{"formula": "polar orthorhombic hafnium oxide", "sg": "#29", "case": "tungsten-on-hafnium substitution, charge -1, spin 3/2, about C1 symmetry, nucleus: Hf with 7 O at 2.04 to 2.23 Å, 3.41 Å from the atom with the most spin", "xc": "HSE06", "remark": "hardly checked against measurements for such a metal; the electron may be partly the host's own; the isotropic part lacks core polarization", "¹⁷⁷Hf isotropic hyperfine parameter a_iso [MHz]": 4.14, "¹⁷⁷Hf anisotropic hyperfine parameter b (A∥ = a + 2b) [MHz]": 0.19}